DFT results

GaGeSb in R-3m, (11-20) surface, 8.4 Å film by r²SCAN -> mean nearest-neighbour distance 2.511 Å, separation of the film's two opposite outermost atomic planes 7.118 Å, minimum atomic pair distance r_min 2.440 Å
RuFeP2 in C2, #5 by GGA-PBEsol -> crystallographic density Dx 7.327 g/cm3, mean nearest-neighbour distance 2.298 Å, average distance from Ru to its 6 nearest neighbors 2.348 Å, average distance from Fe to its 6 nearest neighbors 2.351 Å